Calculations on W3Pd in P4/nmm, tetragonal with DFT-r2SCAN yield a magnetization M of 0.00 Bohr magnetons per atom.